Simulation summary

Calculations on the reactant complex of the gas-phase ligand exchange NiH(tmeda)Cl + BH3 → NiH2(tmeda) + BH2Cl (triplet; tmeda: tetramethylethylenediamine) with ωB97X-V yield a separation of the boron and chlorine atoms between which the reaction forms a bond of 3.80 Å and a Mayer bond order of the B–Cl bond formed in the reaction of 0.03.